Simulation summary

the elementary step H2O* + * → OH* + H* on Pt(111) was studied in RPBE//rev-vdW-DF2 (remark: not checked against measurements), where its reaction energy E_rxn, non-interacting separate adsorbates equals 0.82 eV. Within rev-vdW-DF2, the elementary step CoF2* + * → CoF* + F* on Co(0001) (remark: this method puts whole depositions too far uphill) is found to have a reaction energy E_rxn, non-interacting separate adsorbates of -0.02 eV.